Computed values

At the HSE06 level, interstitial H near the interface of amorphous HfO2 on amorphous Al2O3 (0.8 Å into the amorphous Al2O3 from interface 2, bonded to 1 O at charge +1, bonded to 2 Hf at charge -1) (remark: one site in one model) shows a net spin moment (charge state -1) of 0.00 μB, a length of the H atom's shortest bond, to Hf (charge state -1) of 1.9 Å and an intrinsic atomic orbital (IAO) charge of the H atom (charge state -1) of -0.25 e.
According to optB86b-vdW on r2SCAN geometries, the Ta_Si defect in hexagonal Ti5Si3 (pentatitanium trisilicide) in P63/mcm, #193 (remark: not checked against measurements) has a solution energy (against bulk Ta and bulk Si) of 3.47 eV.
According to r2SCAN+rVV10 with HSE06 band edges, the P_B defect in h-boron nitride (remark: the host's gap may be too narrow) has a transition level above valence band (+1/0) of 1.68 eV and a transition level below conduction band (+1/0) of 3.83 eV.
According to r2SCAN on r2SCAN+rVV10 geometries, the reaction Al-N + H2O → Al-OH + H-N of one molecule with one Al-N bond in amorphous AlN (at one 2.04 Å bond picked for a low transition state, with the attacked Al bonded to 4 N, and the leaving N to 4 Al at angles of 87°, 114° and 116° to the bond) (remark: the same calculation in r2SCAN+rVV10 missed its lab check on reaction energies; a learned potential made the glass; other bonds change too; the search is unsure in glasses with a metal) has a reaction energy (from the free gas and the empty glass, negative if favourable) of -0.90 eV.
According to RPBE, a normal Si-Si linkage near the interface of Si-lattice-matched strained Si0.75Ge0.25(001) with SiO2 (1.6 Å into the Si0.75Ge0.25 from interface 1, total charge 0, reaction: Si-Si + NH3 → Si-NH2 + H-Si) (remark: one path at one site in one model; not checked against measurements) has an energy of the transition state relative to the neutral site alone and NH3 in the gas of 3.45 eV and an energy of the final state relative to the neutral site alone and NH3 in the gas of 1.93 eV.
According to RPBE, B substituting for Si at the coincidence interface of B20 CoSi(001) with O-terminated α-quartz SiO2(0001) (one solute atom per 1.54 nm², matched at 8:7 surface cells, rotated by 0°, SiO2 strained by 2.9% and 1.8%) (remark: the same calculation in r2SCAN missed its lab check; an idealized interface, with no sites tried inside the SiO2; the partner has distorted; the host has moments that may be an artifact; the interface was relaxed in a higher electronic state; the conductor would break within itself first; the fracture surfaces are metastable; the bare oxygen-rich face may have a lower form) has a Rice-Wang change in the work of separation per solute atom (negative if embrittling) (solute on the CoSi fracture surface) of -0.43 eV.
According to r²SCAN, Ti at the coincidence interface of Ru(0001) with N-terminated TiN(111) (substituting for Ru 0.8 Å from the interface plane, one solute atom per 1.01 nm², matched at 16:13 surface cells, rotated by 13.9°, TiN strained by 0.3% and 0.3%) (remark: not checked against measurements; an idealized interface, with no sites tried inside the TiN) has a segregation energy from a substitutional site in bulk Ru (negative if bound) of -2.16 eV.
According to HSE06, interstitial Ni inside the layer in free-standing monolayer 2H-MoSe2 (remark: the same atoms are lower as another defect; such sites, shapes and spins missed their lab check) has a net spin moment (charge +1) of 1 μB, a distance from the Ni atom to its nearest neighbour, Se (charge +1) of 2.27 Å, a Bader charge of the Ni atom (charge +1) of -0.03 e, a net spin moment (charge 0) of 0.0 μB, a distance from the Ni atom to its nearest neighbour, Se (charge 0) of 2.25 Å and a Bader charge of the Ni atom (charge 0) of -0.10 e.
At the optB88-vdW//rev-vdW-DF2 level, adsorbed CH3N(CH)CH3 on Ru(0001) (remark: the same calculation in rev-vdW-DF2 missed its lab check; some starts fell apart, so it may be short-lived) shows a formation energy (against CH4(g), NH3(g) and H2(g)) of 1.93 eV.
At the r2SCAN with HSE06 band edges level, the N_Si defect in beta-moly disilicide (at the chemical-potential limit giving the lowest formation energy, Δμ(N) = -1.87 eV, Δμ(Si) = -0.49 eV (elemental references)) (remark: an unsure finite-size correction; not checked against measurements) shows a formation energy with Fermi level at valence band top (charge -1) of 4.23 eV, a formation energy with Fermi level at valence band top (charge -3) of 4.75 eV, a formation energy with Fermi level at valence band top (charge -5) of 5.24 eV and a formation energy with Fermi level in mid gap of 3.90 eV.
According to HSE06 ΔSCF on r2SCAN+rVV10 geometries, a Zr atom (in C4H14N3Zr; bonded to 3 N, and to 2 O of the surface) of the adsorbed product of the step O-Zr(NMe2)3* + NH3 → O-Zr(NH2)(NMe2)2* + HNMe2 (earlier: Zr(NMe2)4 binds at O-H and loses NMe2 as HNMe2) on α-cristobalite SiO2(101) surface with 4.9 single silanol groups per nm² (at a coverage of 0.61/nm²) (remark: not checked against measurements; the product may have lower forms; less sure for a transition metal in a compound) has a core-level Zr 3d5/2 binding-energy shift (relative to Zr bonded to 4 N in gaseous Zr(NMe2)4) of 1.02 eV.
According to ωB97M-V/SMD//B3LYP-D4, the aqueous-phase Ge–Ge cleavage reaction of GeH2(OH)-GeH3 (a cluster model for Ge) with F⁻ (1 M etchant, 3 more waters treated explicitly, associative channel) (remark: this method missed its lab check; the change with temperature is unreliable; ωB97M-V's barriers for Ge and SiGe are far above those from measured etch rates) has a Gibbs energy barrier at 80 °C (largest rise from the reactants or any minimum reached first) of 137.3 kJ/mol and a log10 of the Eyring rate per bond in s⁻¹ (80 °C, 1 mol/L of etchant) of -7.4.
According to LDA, a rhombohedrally stacked H-MoTe2 bilayer (AbA/BcB from bottom to top) (with +4% biaxial strain applied, stacking notation starts at the bottom, capitals mark anions) (remark: not checked against measurements) has a calculated band gap of 0.27 eV.
According to r²SCAN, tetragonal (P42/nmc) HfO2 with Mo on 6.25% of the cation sites and compensating vacancies on 3.12% of the cation sites (stress-free, one quasi-random Hf29Mo2O64 cell) (remark: the same calculation in r2SCAN+rVV10 missed its lab check; the tetragonal cell is distorted, and is tetragonal only on average) has a mean static permittivity (at fixed strain) of 40.7, a lowest principal static permittivity (at fixed strain) of 20.3, a middle principal static permittivity (at fixed strain) of 43.1 and a highest principal static permittivity (at fixed strain) of 58.6.
At the r2SCAN+rVV10 level, a free-standing (011) slab of nonpolar orthorhombic (Pbcn) ZrO2 with 8 cation layers (Miller indices referred to a 5.0 × 5.6 × 5.2 Å cell, 3 H2O adsorbed per 38 Å² surface cell on each side) (remark: the same calculation in HSE06 missed its lab check; the Pbcn crystal isn't quite a minimum; sensitive to the arrangement of H; the k-mesh can miss a band edge) shows an ionisation energy (from the bulk band edge, face with the higher vacuum level) of 6.88 eV and an ionisation energy (from the bulk band edge, face with the lower vacuum level) of 6.35 eV.
At the r2SCAN-D4//ωB97X-D3(BJ) level, the dissociative (e,2e) reaction of gas-phase RuS3 leading to atomic S and rearranged RuS2⁺ (remark: not checked against measurements; the double hybrid and the other functionals disagree) shows a thermochemical threshold energy at 0 K of 12.42 eV.
At the r2SCAN+rVV10 level, the reaction Mo(C6H6)2 → Mo(C6H6)* + C6H6 on Si(100)-(2×1), with one H on each dimer atom (1.18 nm² cell) (remark: this method missed its lab check on barriers; a lower path may exist; a structure isn't fully relaxed; other bonds change too; the saddle covers only part of the step) shows a transition-state energy (relative to the separated reactants) of 1.08 eV.
At the r2SCAN + Boltzmann transport with a constant relaxation time level, orthorhombic RhHfSi in Pnma, #62 (r2SCAN-relaxed structure, b < a < c) (remark: this method missed its lab check on Hall coefficients for a constant mean free path; a component's sign depends on the scattering that is assumed) shows an ordinary weak-field Hall coefficient at 295 K (negative if electron-like) (field along a) of 0.151 ×10⁻¹⁰ m³/C, an ordinary weak-field Hall coefficient at 295 K (negative if electron-like) (field along b) of 2.93 ×10⁻¹⁰ m³/C, an ordinary weak-field Hall coefficient at 295 K (negative if electron-like) (field along c) of 1.14 ×10⁻¹⁰ m³/C and an ordinary weak-field Hall coefficient at 295 K (negative if electron-like) (averaged over directions) of 1.41 ×10⁻¹⁰ m³/C.
At the r²SCAN level, the W_i defect in quartz-type germanium oxide (remark: the guest may have taken a host atom's site; this charge state isn't settled) shows a Bader charge of the W atom (defect charge +6) of 3.11 e.
According to transition-state theory on HSE06-D3(BJ)//r2SCAN+rVV10, dimethylbis(methylcyclopentadienyl)hafnium adsorbed on a full inhibitor layer of butanethiol (bound by BuSH + OH* → C4H9S* + H2O; 3.3 per nm²) on amorphous HfO2 film surface with an areal OH density of 6.7/nm² (1.19 nm² surface unit cell, gas-phase pressure of 10 Pa) (remark: not checked against measurements; one patch of a glass that a learned potential made; with estimated vibrations) has a log10 of the equilibrium fractional coverage by the intact molecule, ignoring reactions (250 °C) of -7.2.
At the LC-ωPBE-D3(BJ)/SMD//B3LYP-D4 level, HF attack on an In(OH)2(H2O)-PH2 cluster representing InP with In–P bond rupture in aqueous medium (plus 3 explicit H2O, etchant conc. 1 M, route beginning with attachment of the incoming group to the metal) (remark: this method missed its lab check; the metal has fewer neighbors than in many solids, so may react far more easily than its film; the metal may hold too few waters; ωB97M-V's barriers on metals are below measured ones) shows a Gibbs energy barrier at 25 °C (largest rise from the reactants or any minimum reached first, even off the path) of 65.4 kJ/mol and a log10 of the Eyring rate per bond in s⁻¹ (25 °C, 1 mol/L of etchant) of 1.3.
At the ωB97M-V//ωB97X-D3(BJ) level, gaseous NbS (name: niobium monosulfide) (remark: the doublet is spin-contaminated, so the true gap may differ much) shows an electronic energy of the doublet relative to the quartet of 0.41 eV.
At the ωB97M-V//r2SCAN+rVV10 with a CCSD(T) cluster correction level, the reaction Si2H6(g) → SiH3* + SiH3* (dissociative adsorption) at the two atoms of one dimer (bare Si and bare Si) on H-covered silicon (001) surface with 2×1 periodicity, apart from the reaction site, containing one subsurface Ge atom just under the reaction site (A = 2.36 nm² per surface cell) (remark: not checked against measurements) shows an adsorption energy before reaction (negative if bound) of -0.46 eV and a reaction energy (from the separated reactants to the product) of -2.77 eV.
At the HSE06 level, the Ru_Al defect in monoclinic Al7InN8 in Cm, #8 (ordered alloy, Wyckoff position 4b, coordinated by 4 N at an average distance of 1.90 Å) shows a distance from the Ru atom to its nearest neighbour, N (charge -1) of 2.08 Å, a displacement of the Ru atom from the lattice site (charge -1) of 0.15 Å, a distance from the Ru atom to its nearest neighbour, N (charge -2) of 2.21 Å and a displacement of the Ru atom from the lattice site (charge -2) of 0.15 Å.